Simulation summary

Calculations on Y4ZnGa3 (space group Imm2) with r²SCAN, from the Fermi surface yield a directionally averaged Drude plasma energy of 2.75 eV.
Calculations on CuY5Te4 (space group #87) with r²SCAN+rVV10 yield a bulk modulus B of 62 GPa.
Calculations on a (131)-oriented surface of Ti2CaO4 (space group #63) with r²SCAN yield a γ_surf of 1.19 J/m^2.
Calculations on IrLuBa2O6 (space group #225) with r²SCAN yield an enthalpy of formation of -2.63 eV atom⁻¹.